DFT results

- one F atom replacing one O atom in amorphous In-Ga oxide (In:Ga atomic ratio 1:1): r2SCAN (remark: a learned potential made the glass; not checked against measurements; the sites that gave a value needn't be typical) standard deviation over sites of the Fermi level, counted upwards from the conduction band minimum, at which the ion takes two electrons and parts into a neutral O vacancy and a distant ion (charge +1) 0.21 eV